DFT results

| Crystal | Symmetry | Method | Result |
|---|---|---|---|
| tetragonal ordered NiIn₀.₅Ga₀.₅ | P4/mmm | r²SCAN | computed band gap 0.00 eV |
| hexagonal ThAg₂ | P6/mmm | r²SCAN | nearest neighbours (Ag–Ag) 2.81 Å; nearest neighbours (Th–Ag) 3.27 Å |